Simulation summary

When a substitutional nitrogen impurity (N_O) in an amorphous oxide of In and Zn in the atomic ratio 1:5 (mean over sites, Fermi level at the conduction band minimum, against ½N2 and ½O2) is calculated with DD-PBE0 (remark: a learned potential made the glass; not checked against measurements, and a related check on crystals missed; a single hole may be bound too weakly), the formation energy in charge state 0 is 4.75 eV.
When an unsupported (110) film with a thickness of 1.05 nm, made of AlRu (space group Pm-3m) (thickness: 5 atomic layers, adsorbate: N (ordered, top side only), coverage: 7.9 atoms/nm²) is calculated with RPBE on rescaled r²SCAN geometries (remark: functionals differ widely on its moments), the DOS at E_F per conductor atom is 0.983 states/(eV atom).
We ran RPBE on Rh2YSi2 (space group I4/mmm) (remark: not checked against measurements) and found that its Fermi surface area (both spin channels included) is 19.8 Å⁻², its average carrier speed at the Fermi level is 5.36 ×10⁵ m/s and its electronic density of states at the Fermi energy, N(E_F) is 0.520 states/(eV atom).
When Ni12Y2As7 (space group P-6) (DFT-r2SCAN optimised crystal structure) is calculated with HSE06 + Boltzmann transport with a constant mean free path (remark: the same calculation in r2SCAN missed its lab check; so anisotropic that a polycrystal's value can lie far from the mean), the 295 K ordinary Hall coeff. (low field, B along a, − for electrons, + for holes) is 6.34 ×10⁻¹⁰ m³/C, the ordinary Hall coefficient R_0 in the low-field limit (T = 295 K, H ∥ c, negative for electrons) is 7.29 ×10⁻¹⁰ m³/C and the direction-averaged ordinary low-field Hall coefficient R_H at 295 K (negative for electrons) is 6.66 ×10⁻¹⁰ m³/C.
We ran r2SCAN on Zr at the Σ7 (321)[-111] symmetric tilt grain boundary in bcc Mo (substituting for Mo 3.6 Å from the boundary plane, one solute atom per 0.93 nm²) (remark: this method missed its lab check) and found that its ΔE_seg (bulk Mo substitutional reference, negative = exothermic segregation) is 0.00 eV.
When the etch step (*Si)SiH2(OH) + HCl(g) → *SiH + SiH2Cl(OH)(g) (HCl breaking the last Si-Si back bond) on Si(111) surface with each topmost Si atom bonded to one H atom (computational cell spanning 1.15 nm² in the surface plane) is calculated with r²SCAN+rVV10, the change in the slab's outward dipole per simulation cell on going from the unreacted surface to the saddle point is -0.16 e Å, the net charge on the reacting Cl atom at the transition state from Hirshfeld population analysis is -0.20 e, the net charge on the reacting H atom at the transition state from Hirshfeld population analysis is -0.02 e and the change in perpendicular dipole moment per cell from the starting surface to the end of the step (positive towards the vacuum, any evolved gas removed) is 0.12 e Å.
We ran one-shot HSE06 on r²SCAN+rVV10 orbitals and geometries on a free-standing (-111) film of 3 cation layers cut from monoclinic (P21/c) HfO2 (with 4 × (O replaced by 2 F) on each face per 44 Å² cell) (remark: not checked against measurements; the k-mesh can miss a band edge) and found that its ionisation energy I (mean of top and bottom faces) is 10.84 eV, its average electron affinity (EA) of the top and bottom surfaces is 4.37 eV and its calculated energy band gap (counting any surface states) is 6.5 eV.
When the reaction Si-CH3 + NH3 → Si-NH2 + CH4 of one molecule with one Si-CH3 bond in amorphous organosilicate dielectric (SiCOH) containing one -CH3 group per silicon atom (simulated as Si22C22O33H66) (for one representative 1.84 Å Si–C bond, attacked Si coordinated by 3 O and 1 C, leaving C by 3 H and 1 Si, at 109°, 111° and 113° to the breaking bond) is calculated with PBE0-D3(BJ) on r²SCAN+rVV10 geometries (remark: barely checked against measurements; the glass is a bond-switching model; probably about 0.2 eV too low, to judge by coupled cluster on molecules), the TS energy (relative to the isolated molecule and bare glass) is 2.35 eV.
When the wet-etch reaction in which aqueous NH2O⁻ breaks the Si-Si bond of silicon modeled as a SiH(SiH3)2-SiH3 cluster (1 M etchant, 3 more waters treated explicitly, associative channel, distinct from the lowest-lying path found) is calculated with r²SCAN-D4/SMD//B3LYP-D4 (remark: this method missed its lab check), the effective activation Gibbs energy at 25 °C (maximum rise above the lowest preceding minimum, reactants included) is 79.8 kJ/mol.
When interstitial W in zinc-blende BP (space group F-43m) is calculated with HSE06 (remark: a lower state may be missing; this method missed its lab check), the lowest stable charge state is 0.00 e.
We ran r²SCAN on HSE06 geometries on a vacancy of Ge next to interstitial F in zinc-blende SiGe (space group F-43m) (an ordered alloy, charge -1, spin 1, about Cs symmetry, nucleus: Si with 4 Ge at 2.40 Å, 6.09 Å from the atom with the most spin, mean of 2 alike) (remark: the isotropic part lacks core polarization) and found that its isotropic hyperfine constant a(²⁹Si) is -7.76 MHz and its axial spin-dipolar term b of the ²⁹Si A-tensor (A∥ = a_iso + 2b) is -0.84 MHz.
When iron replacing titanium in TiN (space group Fm-3m) (chemical potentials bounded by the elemental phases or spontaneous vacancy formation, competing compounds not considered) is calculated with RPBE on r²SCAN geometries (remark: not checked against measurements), the solution energy of Fe under Ti-rich conditions, relative to bulk Fe is 2.61 eV and the solution energy of Fe under N-rich conditions, relative to bulk Fe is 0.85 eV.
When the reaction Zr-O-H* + Hf(NMe2)4 → Zr-O-Hf(NMe2)3* + HNMe2 (next cycle's ligand exchange; following O-H* + ZrCl4 → O-ZrCl3* + HCl and then O-ZrCl3* + H2O → O-ZrCl2(OH)* + HCl and then O-ZrCl2(OH)* + H2O → O-ZrCl(OH)2* + HCl and then O-ZrCl(OH)2* + H2O → O-Zr(OH)3* + HCl; the grafted Zr is bonded to one O and one OH of the surface) on SiO2(101) surface (α-cristobalite) bearing 4.9 OH/nm² as single silanols (cell cross-section 1.63 nm² parallel to the surface) is calculated with r²SCAN+rVV10, the QTAIM (Bader) charge of the reacting Hf atom at the transition state is 2.50 e and the QTAIM (Bader) charge of the reacting N atom at the transition state is -1.25 e.
When TS3 for Ga–P cleavage by HF in the GaP cluster model Ga(OH)2(H2O)-PH2 in aqueous solution (3 further explicit waters, etchant at 1 mol/L, a path on which the metal first binds the new group; at this point: Ga-P breaks) is calculated with ωB97M-V/SMD//B3LYP-D4, the Ga–P(leaving group) Wiberg bond index is 0.22, the intrinsic atomic orbital partial charge on the central gallium atom is 1.33 e and the leaving-phosphorus IAO charge is 0.12 e.
We ran r²SCAN+rVV10 on wurtzite AlN doped with 4.17% B on the cation sites ((0001) epitaxial film, +3% biaxial strain, alloy modeled by one Al46B2N48 SQS) and found that its V per cation is 21.17 Å³, its c/a ratio is 1.527, its mean dimensionless internal parameter, u is 0.3896 and its average biaxial film stress σ_f (compressive negative) is 13.0 GPa.
We ran HSE06 on a beryllium–oxygen divacancy in α-BeO (minimum-energy configuration at every charge state) (remark: not checked against measurements) and found that its E_f(strained) − E_f(unstrained) for q = -1 at E_F = E_VBM, hydrostatic ΔV/V_0 = -1.5% is 54 meV, its E_f(strained) − E_f(unstrained) for q = -1 at E_F = E_VBM, hydrostatic ΔV/V_0 = +1.5% is -67 meV, its change in defect formation energy at -2% biaxial strain in the (001) plane for charge state -1, with the Fermi level at the VBM is 65 meV, its change in defect formation energy at +2% biaxial strain in the (001) plane for charge state -1, with the Fermi level at the VBM is -288 meV, its change in defect formation energy at -1% strain under uniaxial stress along [100] for charge state -1, most favorable orientation, Fermi level at the VBM is 23 meV and its change in defect formation energy at +1% strain under uniaxial stress along [100] for charge state -1, most favorable orientation, Fermi level at the VBM is -55 meV.
We ran r²SCAN-D4//PBE0-D3(BJ) on the gas-phase reaction IrI3 + NH3 → IrI2(NH2) + HI (remark: not checked against measurements; the saddle lies below the separated products; a ground state's spin is unsure; the products need a change of spin; the barrier from the reactants' complex may be much higher) and found that its ΔH‡ (298 K), one step, relative to separated reactants is 51.1 kJ/mol.
We ran HISS on near-interface trivalent silicon (two N back bonds, one O back bond), Si2N2O on Si(001) (3.5 Å into the amorphous Si2N2O from interface 1, total charge 0, reaction: Si• + HF → Si-F + H) (remark: one path at one site in one model; the released atom ends up bonded, not free; an end point may not be fully relaxed; not checked against measurements) and found that its forward reaction barrier is 1.07 eV, its energy of the transition state relative to the final state is 1.58 eV and its ΔE = E_final − E_initial is -0.51 eV.
When gaseous Mo(MeCp)(CO)2(NO) (name: dicarbonyl(methylcyclopentadienyl)(nitrosyl)molybdenum) is calculated with r²SCAN-D4//ωB97X-D3(BJ) (remark: not checked against measurements; the double hybrid and the other functionals disagree), the IE_v is 7.76 eV and the ionization energy (adiabatic) is 7.56 eV.
We ran LAK on r²SCAN geometries on an O atom (bonded to 2 In and 2 Ga; 3.89 Å from the defect) at interstitial H (charge -1; as a hydroxyl; nearest metals Ga at 2.3 Å, In at 2.6 Å, Ga at 2.7 Å, In at 3.0 Å and Ga at 3.5 Å) in non-crystalline In-Ga oxide of metal composition In:Ga = 2:1 (remark: such values missed their lab check; a learned potential made the glass; it may ionize in a larger cell; metals trap two of the electrons, and in HSE06 such forms are almost never as stable as charge +1; includes a lasting rearrangement of the glass) and found that its ¹⁷O C_Q is 4.03 MHz.
When diffusion of zirconium-site titanium via zirconium vacancies in monoclinic ZrO2 (path: the lowest for long-range travel along one line, charge -4) is calculated with r2SCAN (remark: a rival form or path lies close; not checked against measurements), the volume of migration, defined as +∂E_m/∂p is 0.0 Å³, the slope of migration energy vs. tensile biaxial strain in the (001) plane is -102 meV/% and the strain sensitivity of the diffusion (migration) barrier, ∂E_m/∂ε, uniaxial stress along [100], tension positive is 4 meV/%.
When F segregated to the coincidence interface between Rh(111) and Ti(0001) (one solute per 1.00 nm² of interface, lattice-matched at 16:13 surface cells with a 13.9° twist, mismatch strain of 1.6% and 1.6% taken up by Ti) is calculated with RPBE (remark: not checked against measurements; an idealized interface, with no sites tried inside the Ti; a lower structure may exist), the minimum segregation energy over all sites, relative to a substitutional site in bulk Rh (negative if bound) is -4.13 eV.
We ran harmonic transition-state theory on rev-vdW-DF2 on Hf(NH2)Cl2(a) → Hf(NH2)Cl(a) + Cl(a) on HfN(100)-Hf/N (remark: this method missed its lab check on barriers) and found that its log10 of the rate constant of the forward reaction in s⁻¹ at 200 °C is 9.2, its log10 of the rate constant of the forward reaction in s⁻¹ at 300 °C is 9.8 and its log10 of the rate constant of the forward reaction in s⁻¹ at 400 °C is 10.2.
We ran binary-encounter-Bethe (BEB) theory on Hartree-Fock orbitals with an ωB97M-V threshold on gaseous BeI (name: beryllium monoiodide) (remark: not checked against measurements) and found that its electron-impact ionization rate constant (Maxwellian EEDF, T_e = 2 eV) is 5.8e-16 m³/s, its electron-impact ionization rate constant (Maxwellian EEDF, T_e = 3 eV) is 3.7e-15 m³/s, its electron-impact ionization rate constant (Maxwellian EEDF, T_e = 5 eV) is 1.9e-14 m³/s and its electron-impact ionization rate constant (Maxwellian EEDF, T_e = 10 eV) is 7.6e-14 m³/s.
When an unsupported (100) film with a thickness of 0.77 nm, made of Ir (space group Fm-3m) (thickness: 4 atomic layers, adsorbate: Cl (ordered, top side only), coverage: 6.7 atoms/nm²) is calculated with r2SCAN, the DOS at E_F per conductor atom is 1.31 states/(eV atom).
When ZrCuGa (space group P63/mmc) is calculated with HSE06 (remark: not checked against measurements; the lattice has imaginary phonons at 295 K in one or more functionals), the Fermi surface area (both spin channels included) is 25.0 Å⁻², the average carrier speed at the Fermi level is 5.12 ×10⁵ m/s and the electronic density of states at the Fermi energy, N(E_F) is 0.610 states/(eV atom).
When cerium-doped ZrO2, monoclinic P21/c polymorph, 6.25% cation-site doping (polar-phase (001) in-plane lattice, ε_∥ = +1%, this phase in its lowest-energy epitaxial orientation, single quasirandom Zr30Ce2O64 supercell) is calculated with r²SCAN+rVV10 (remark: not checked against measurements), the smallest of the three pseudocubic lattice parameters is 5.139 Å, the b_pc (a_pc ≤ b_pc ≤ c_pc) is 5.256 Å and the longest pseudocubic lattice parameter is 5.341 Å.
We ran CCSD(T)//PBE0-D3(BJ) on the gas-phase reaction SiMe3(NHiPr) → SiMe3 + NHiPr (remark: not checked against measurements) and found that its ΔH_diss(298 K) of the bond is 430.0 kJ/mol.
We ran PBEsol ΔSCF on r²SCAN geometries on fluorine replacing oxygen in ZnGaInO4 (space group P2/m) (Ga and Zn ordered in rows, charge +1, on the O site with 1 Zn at 1.98 Å and 3 In at 2.15 to 2.17 Å, atom: In with 5 O at 2.12 to 2.21 Å and 1 F at 2.31 Å, 2.3 Å from the defect) (remark: such values missed their lab check, which had only other elements) and found that its ΔE_B(In 3d) relative to the same site in the perfect lattice is 0.60 eV and its In 3d binding energy minus its site-averaged value in the defect-free lattice is 0.58 eV.
We ran rev-vdW-DF2 on the reaction Al(N(CH3)2)Cl2* → Al(N(CH3)2)Cl* + Cl* on Al/Ir-terminated IrAl(110) (remark: this method puts whole depositions too far uphill) and found that its energy of reaction with all species adsorbed separately is 0.00 eV.
When N on Sb's site in free-standing monolayer antimonene (buckled honeycomb) is calculated with HSE06 (remark: such sites, shapes and spins missed their lab check), the net magnetic moment from spin at q = -1 is 1 Bohr magnetons, the d(N–Sb) to the nearest neighbour at q = -1 is 2.14 Å and the Bader partial charge on the N atom, cell charge -1 is -1.44 e.
When InGaZnO4 (R3m) with Tl on 25% of the In sites (3.1×10²¹ cm⁻³) (crystal with Ga and Zn in separate layers, periodic array of neutral dopants, at the undoped r2SCAN lattice, no spin-orbit coupling) is calculated with HSE06 on r²SCAN geometries (remark: not checked against measurements), the number of free carriers each dopant contributes to the host bands is 0.00, the calculated undoped host band gap is 2.996 eV and the energy separation of filled and empty bands in the doped crystal at the calculated k-points is 2.711 eV.